Simulation summary

tetragonal Co2GeSi [P4/mmm], under 8 GPa / revTPSS (remark: doubtful) / mean Fermi velocity 4.264 10⁵ m/s